r²SCAN run on amorphous In-Ga mixed oxide with a molar In-to-Ga ratio of 1:2, O atom (bonded to 2 In and 1 Ga; 3.11 Å from the defect) at interstitial H (charge -1; as H on metal; nearest metals Ga at 1.6 Å, Ga at 1.8 Å, Ga at 2.9 Å, Ga at 3.1 Å and In at 3.2 Å) (remark: such values missed their lab check; a learned potential made the glass; usually not the lowest form at this charge; includes a lasting rearrangement of the glass) finished: ¹⁷O C_Q = 4.93 MHz, η_Q = 0.50
LAK on r²SCAN geometries run on amorphous In-Ga-Zn oxide (In:Ga:Zn = 3:1:1), O atom (bonded to 1 In, 1 Ga and 1 Zn; 2.96 Å from the defect) at an O vacancy (charge +2; the missing O was bonded to 1 In, 1 Ga and 1 Zn; nearest metals In at 2.1 Å, Ga at 2.1 Å, Zn at 2.4 Å, In at 3.2 Å and Ga at 3.3 Å) (remark: such values missed their lab check; a learned potential made the glass) finished: ¹⁷O C_Q = -3.14 MHz
HSE06 on r²SCAN geometries run on amorphous Ga-Zn mixed oxide with a molar Ga-to-Zn ratio of 5:1, O atom (bonded to 3 Ga; 2.85 Å from the defect) at an O vacancy holding one H (charge +1; as H on metal; the missing O was bonded to 3 Ga; nearest metals Ga at 1.7 Å, Ga at 2.7 Å, Ga at 2.8 Å, Ga at 3.1 Å and Ga at 3.4 Å) (remark: such values missed their lab check; a learned potential made the glass) finished: ¹⁷O C_Q = 6.63 MHz
r²SCAN run on In-Ga-Zn oxide (amorphous, 2:1:3 metal atomic ratio), O atom (bonded to 2 In and 1 Zn; 3.80 Å from the defect) at interstitial H (charge +1; as a hydroxyl; nearest metals In at 2.5 Å, Zn at 2.6 Å, In at 2.6 Å, Zn at 2.7 Å and Zn at 2.8 Å) (remark: such values missed their lab check; a learned potential made the glass) finished: ¹⁷O C_Q = 5.72 MHz, η_Q = 0.11
HSE06 on r²SCAN geometries run on amorphous In-Zn mixed oxide with a molar In-to-Zn ratio of 1:5, O atom (bonded to 1 In and 3 Zn; 2.52 Å from the defect) at interstitial H (charge -1; as a hydroxyl; nearest metals Zn at 2.4 Å, Zn at 2.4 Å, In at 2.6 Å, Zn at 2.7 Å and In at 2.9 Å) (remark: such values missed their lab check; a learned potential made the glass; it may ionize in a larger cell; metals trap two of the electrons, and in HSE06 such forms are almost never as stable as charge +1) finished: ¹⁷O C_Q = 4.13 MHz
r²SCAN run on In-Ga-Zn oxide (amorphous, 2:1:2 metal atomic ratio), O atom (bonded to 2 In and 1 Zn; 2.63 Å from the defect) at an O vacancy holding one H (charge +1; as H on metal; the missing O was bonded to 3 In and 1 Zn; nearest metals In at 1.8 Å, Zn at 2.0 Å, In at 2.2 Å, Ga at 3.5 Å and Zn at 3.7 Å) (remark: such values missed their lab check; a learned potential made the glass; includes a lasting rearrangement of the glass) finished: ¹⁷O C_Q = 5.54 MHz, η_Q = 0.65
HSE06 on r²SCAN geometries run on In-Ga-Zn oxide (amorphous, 1:4:1 metal atomic ratio), O atom (bonded to 1 In and 2 Ga; 2.72 Å from the defect) at an O vacancy holding two H (charge 0; as two H on metals; the missing O was bonded to 3 Ga and 1 Zn; nearest metals Ga at 1.7 Å, Ga at 2.0 Å, Ga at 2.4 Å, Zn at 2.7 Å and Ga at 3.5 Å) (remark: such values missed their lab check; a learned potential made the glass) finished: ¹⁷O C_Q = 5.87 MHz
LAK on r²SCAN geometries run on amorphous In-Ga mixed oxide with a molar In-to-Ga ratio of 1:5, O atom (bonded to 1 In and 2 Ga; 3.45 Å from the defect) at an O vacancy holding one H (charge +1; as H on metal; the missing O was bonded to 1 In and 2 Ga; nearest metals Ga at 1.7 Å, In at 2.1 Å, Ga at 2.3 Å, Ga at 3.2 Å and Ga at 3.4 Å) (remark: such values missed their lab check; a learned potential made the glass) finished: ¹⁷O C_Q = 5.47 MHz